DFT results

Within GGA-PBEsol, monoclinic Li<sub>2</sub>BaCd<sub>2</sub>SiGe (C2/m, #12) is found to have a mean separation ⟨d⟩ between germanium and its 10 closest neighbors of 3.006 Å and a mean separation ⟨d⟩ between silicon and its 10 closest neighbors of 2.985 Å.

Within r²SCAN, the Cu<sub>Rh</sub> defect (next to 7 Mg, 6 Rh and 1 V) in rhombohedral Mg<sub>3</sub>VRh<sub>4</sub> (R-3m, #166) (substitution level 1/16) is found to have an a of 4.333 Å, a cell parameter along the c axis of 21.11 Å, a ⟨d⟩ from the doped site to its 14 NNs of 2.847 Å and a volumetric strain based on volume per atom of 0.033 %.

The neutral V<sub>As</sub> defect (site 3 of 7) in triclinic In<sub>4</sub>GaAl<sub>2</sub>As<sub>7</sub> (P1, #1) (28-atom supercell, referenced to the pure elements) was studied in GGA-PBEsol, where its defect formation enthalpy ΔH<sub>f</sub> equals 3.19 eV.

Within r²SCAN, the B<sub>Ge</sub> defect in monoclinic GeCu<sub>2</sub>O<sub>4</sub> (C2/c, #15) (substitution level 1/4) (remark: doubtful) is found to have a total magnetic moment per cell of 0.108 Bohr magnetons and a maximum site-projected spin moment of 0.607 Bohr magnetons.